Computed values

HSE06 hybrid DFT gives Ni2Ge3O8(100) [C2/m] (9.4 Å slab) a surface energy of 0.53 J/m2. RS-DDH predicts that substitutional carbon on the nitrogen site (5-fold site) in Mg3N2 (magnesium nitride) [P6_3/mmc] (on 1 of 28 sublattice sites) has a total magnetization of the cell of 1 μ_B and a max. atomic spin moment m_s of 0.352 μ_B.